Computed values

## Ru2Ir3Zn in P4/mmm, (110) surface, 7.6 Å film
vdW-DF-cx results
density of states within about 0.2 eV of the Fermi level: 1.167 states/eV per atom

## Hf3Au5 in P4/mmm
TM results
density of states within about 0.2 eV of the Fermi level: 0.558 states/eV per atom

## Y₃NiCu₂Al₃ in P6̄2m, hexagonal
PBEsol+DMFT results
largest lasting moment of a d shell in the paramagnet: 0.029 μB
largest instantaneous moment of a d shell: 0.990 μB
mass enhancement of the quasiparticles: 1.025

## Hf₂Au₃Cu, film with its surfaces parallel to the (110) planes, t ≈ 7 Å, outermost Au atoms replaced with Pd
hybrid DFT (HSE06) results
work function: 4.2 eV

## Y₄GeBiTe₂ in P2/m, monoclinic
PET-MAD-S 1.6 (machine-learned potential) results
shear modulus (Hill average): 33.91 GPa
Young's modulus (Hill average): 83.87 GPa
highest zone-centre vibration of the computed cell: 183.2 cm⁻¹
Poisson's ratio (Hill average): 0.236
longitudinal speed of sound in a polycrystal: 3.942 km/s
transverse speed of sound in a polycrystal: 2.316 km/s

## Sc₄RhPd₂Ag in R3̄m, rhombohedral
DFT (r2SCAN) results
volume: 18 Å³/atom

## Co₇Ni₂AgCu₂ in Cm, monoclinic, neutral Ag on the Ni site (next to 1 Ag, 7 Co, 3 Cu and 1 Ni), 36-atom supercell, elemental reference states
DFT (PBEsol) results
formation energy: 0.9 eV

## TaIrCo4 in F-43m, neutral Co vacancy, 24-atom cell, from the pure elements
DFT (PBEsol) results
formation energy: 1.2 eV

## Sb4SSeTe4 in R3m, neutral S-on-Se antisite, 40-atom cell
HSE06+D3(BJ) results
computed widest gap near the Fermi level: 0.240 eV
computed gap between filled and empty levels: 0.240 eV

## TiRhCoZn(110) slab in F4̄3m, cubic, 6.2 Å thin film
DFT (PBEsol) results
density of states within about 0.2 eV of the Fermi level: 0.655 states/eV per atom

## Ge₂Bi₂S₂Te₃ in R3m, rhombohedral, substitutional P impurity at the S site (next to 3 Bi), substitution level 1/8
r²SCAN+rVV10 results
lattice constant a: 4.110 Å
lattice constant c: 51.85 Å
mean distance from the doped site to its 3 nearest neighbours: 2.712 Å
change in volume per atom: -0.650 %

## CoPtSe4 in P2/m, sheet, 1 layer
hybrid DFT (HSE06) results
work function: 6.1 eV

## Mg₂Cr₂O₇, film with its surfaces parallel to the (110) planes, ≈15-Å-thick layer with the outermost O substituted by S, indices in the ordered crystal's lattice basis
HISS results
magnetic moment: 0.2 μB/atom

## Li₄RuH₆ in R3̄c, rhombohedral, neutral H vacancy, 44-atom supercell, elemental reference states
r²SCAN+rVV10 results
remark: doubtful: it includes the strain energy of another functional's geometry
formation energy: 1.7 eV

## Y₃IrO(100) slab in Cmcm, orthorhombic, 3.7 Å thin film
hybrid DFT (HSE06) results
work function: 2.8 eV

## V₂Fe in P3̄m1, trigonal
hybrid DFT (HSE06) results
remark: doubtful: it includes the strain energy of another functional's geometry
formation energy: 0.2 eV/atom

## MgHfN₂(101̄0) slab in R3̄m, rhombohedral, 5.5 Å thin film
DFT (r2SCAN) results
work function: 4.1 eV

## Ba₄S₃O in P4̄3m, cubic
hybrid DFT (HSE06) results
remark: doubtful
hole mass (harmonic mean over directions): 4.058 m_e

## PdAl₆Ge₂ in P31m, trigonal, neutral Ge vacancy, supercell of 27 atoms
HSE03 results
density of states within about 0.4 eV of the Fermi level: 0.248 states/eV per atom

## Hf₃Nb₄C₂N₅ in Cm, monoclinic, neutral Hf vacancy (site 2 of 3), supercell of 42 atoms
OFR2 results
density of states within about 0.4 eV of the Fermi level: 0.313 states/eV per atom

## AgGaOS in P2₁/c, monoclinic
sX-LDA results
computed smallest direct gap: 1.490 eV

## fluorite-type PtSn₂, substitutional vanadium impurity at the Sn site, substitution level 1/16
DFT (PBEsol) results
density of states within about 0.4 eV of the Fermi level: 0.435 states/eV per atom
spin polarisation near the Fermi level: 18.09 %
net spin moment of the cell: 1.842 μB
largest spin moment on one atom: 1.863 μB

## In₂PAs in Pmn2₁, orthorhombic
HISS results
computed smallest direct gap: 1.046 eV

## Cu2HgGeSe2Te2 in Fmm2
DFT (LDA) results
density of states within about 0.4 eV of the Fermi level: 0.184 states/eV per atom